Calculated properties

crystal & space group & system & functional & remark & formation energy [eV] \\
\hline
SnPdPt₆ & P4/mmm, #123 & Sn(Pd)× defect, 32-atom cell, from the pure elements & MS-B86bl & doubtful: it includes the strain energy of another functional's geometry & -1.36 \\